Compound	Symmetry	Case	Theory	Result
monoclinic Sn2GeSe6	C2/m	2D slab, 1 monolayer	r2SCAN+D3(BJ)	average nearest-neighbour interatomic distance 2.629 Å; geometric thickness (center to center of the outermost atoms) 3.206 Å; a-axis lattice constant 3.745 Å; b lattice parameter 19.48 Å
FePt5	P4/mmm	(101) surface, 8.0 Å film	PBEsol	DOS within ~0.2 eV of E_F 1.296 states/eV per atom; spin polarisation of the electronic states near the Fermi level 3.26 %; largest atomic spin magnetic moment 3.108 Bohr magnetons